scandium aluminum boride (ScAl2B6) (space group #191), wavelength: 555, thickness: 10 / PBEsol / CIE 1976 colour parameter b* 1 / CIELAB chroma 10 / flat-surface solar absorptance 45 % / visible light transmittance of a film 10 nm thick 52 % / width of the energy window where the principal components of Re ε differ in sign 0.00 eV / reflectance contrast between polarisations at 555 nm 16 points
sodium copper sulfide (NaCu2S2) (space group #160) / r2SCAN / density ρ 4.10 g/cm3 / E_hull (compound itself excluded from the hull) 42 meV per atom / cohesive energy (E_coh) 3.56 eV atom⁻¹ / electronic density of states at the Fermi level N(EF) 0.48 per eV per atom
barium manganese arsenide (BaMn2As2) (space group #139) / r2SCAN+rVV10 / heat of formation -1.0 eV atom⁻¹
In7Zr2Se6Cl9 (space group #174) / HSE06+D3 / calculated band gap Eg 2.3 eV
intermetallic Pd2CuZn (space group #225) / PBEsol / smallest principal value of the phonon-limited resistivity tensor at 300 K with spin-orbit coupling (SOC) 2.67 μΩ-cm / maximum-to-minimum directional resistivity ratio including the spin-orbit interaction 1 / phonon-limited resistivity at 77 K from the Ziman formula, including spin-orbit coupling 0.47 μΩ-cm / temperature coefficient of the phonon-limited resistivity at 300 K with spin-orbit coupling 0.355 % per K / Drude electron collision time at 300 K with spin-orbit effects included 55.6 fs / plasma frequency (PBEsol+SOC) 5.74 eV
intermetallic CaYPtZn (space group #216), wavelength: 633, thickness: 10 / PBEsol / minimum principal-axis plasma energy ħω_p,min 5.56 eV / 633 nm reflectivity 41 % / plasmonic FOM (−Re ε/Im ε) at 633 nm 0.41 / CIELAB L* 64 / a* 2 / CIE 1976 colour parameter b* 0.00
lithium niobium silicide (LiNbSi2) (space group #139) / r2SCAN / heat of formation -0.3 eV atom⁻¹
calcium scandium nickel arsenide (CaScNi2As2) (space group #194) / r2SCAN / heat of formation -1.0 eV atom⁻¹
CsYZnSe3 (space group Cmcm) / r2SCAN+rVV10 / mh* along the heaviest direction 4.29 m₀ / energy separation to the next band at the valence band maximum 0.14 eV / smallest splitting between the lowest and next conduction bands near the conduction band minimum 0.22 eV / smallest separation ΔE_min to the next band for near-edge hole states 0.08 eV
B2S3 (space group #193) / r2SCAN / heat of formation -0.4 eV atom⁻¹ [experimental value: B2S3 (phase not stated): formation enthalpy -57 kcal/mol (298 K)]
bismuth tantalum oxide (Bi7Ta3O18) (space group #12) / HSE06 / calculated smallest valence-to-conduction band separation at the same k-point 3.68 eV
Dy2Sc3S6 (space group C2/m) / r2SCAN / density ρ 4.79 g/cm3 / E_hull (compound itself excluded from the hull) 2 meV per atom / electronic density of states at the Fermi level N(EF) 0.42 per eV per atom
rhenium gallium silicide (ReGaSi) (space group #63) / r2SCAN+rVV10 / density ρ 11.67 g/cm3 / cohesive energy (E_coh) 5.58 eV atom⁻¹
CdBr2 (space group P63mc) / r2SCAN+rVV10 / net magnetic moment μ 0.0 μB per atom
intermetallic Rh3Pb3Sn4 (space group #229) / r2SCAN / cell volume per atom 22 Å³ per atom
sodium calcium silver arsenide (Na2Ca3AgAs3) (space group #38) / DD-r2SCANH with spin-orbit coupling / calculated band gap Eg 1.5 eV
TiSi2O6 (space group P43212) / HSE06 / calculated band gap Eg 6.2 eV
AlSnF5 (space group P21) / r2SCAN / heat of formation -3.2 eV atom⁻¹
lithium vanadium gold hydride (Li2V8Au3H7) (space group #119) / r2SCAN / electronic density of states at the Fermi level N(EF) 0.25 per eV per atom
BeZnSn2Sb4 (space group I-42m) / r2SCAN / heat of formation -0.1 eV atom⁻¹
sodium lithium silver selenide (NaLi2AgSe2) (space group #72) / HSE06 / net magnetic moment μ 0.0 μB per atom
delafossite CuAlO2 (space group R-3m) / HSE06 / calculated smallest valence-to-conduction band separation at the same k-point 4.00 eV
rhombohedral BaBiO3 / r2SCAN / heat of formation -2.0 eV atom⁻¹
scandium rhodium germanide (Sc6Rh30Ge19) (space group #6) / r2SCAN / density ρ 9.25 g/cm3 / E_hull (compound itself excluded from the hull) 68 meV per atom / cohesive energy (E_coh) 5.42 eV atom⁻¹ / electronic density of states at the Fermi level N(EF) 0.41 per eV per atom
ordered Cs0.5Rb0.5Br2Cl (space group #31) / r2SCAN+rVV10 / net magnetic moment μ 0.0 μB per atom
CuMg2SbS4 (space group #160) / DD-r2SCANH with spin-orbit coupling / calculated band gap Eg 1.2 eV
ThAsPo2 (space group #63) / r2SCAN+rVV10 / width of the energy window where the principal components of Re ε differ in sign 1.45 eV / CIELAB chroma 2 / CIELAB L* 74 / a* 1 / CIE 1976 colour parameter b* -2 / minimum principal-axis plasma energy ħω_p,min 0.73 eV
cubic Laves phase YFe2 / PBE / density ρ 6.94 g/cm3 / E_hull (compound itself excluded from the hull) -8 meV per atom / cohesive energy (E_coh) 4.74 eV atom⁻¹ / electronic density of states at the Fermi level N(EF) 1.19 per eV per atom
sodium radium fluoride (NaRaF3) (space group #167) / r2SCAN+rVV10 (remark: without LO-TO splitting) / highest phonon wavenumber at q = 0 (without LO–TO splitting) 409 1/cm
barium aluminum silicide (BaAl3Si) (space group #107) / r2SCAN / electrical resistivity at 300 K 27 μΩ-cm
ordered ZnTe0.25S0.75 (space group #215) / r2SCAN / ε(0) 9
silver lanthanum telluride (AgLaTe2) (space group #113) / r2SCAN / ε∞ 8.59 / lowest optical phonon frequency ω_opt(Γ) 36 1/cm / highest phonon frequency 174 1/cm